DFT results

formula & space group & case & functional & result \\
\hline
C$_{13}$H$_{12}$Cl$_2$N$_2$OZn & No. 2 & - & HSE06+D3 & calculated band gap 3.05 eV \\
Cu$_2$ZnO$_4$ & No. 88 & -1.2% (001) biaxial strain & DFT (r2SCAN) & volume 9.6 Å³ per atom \\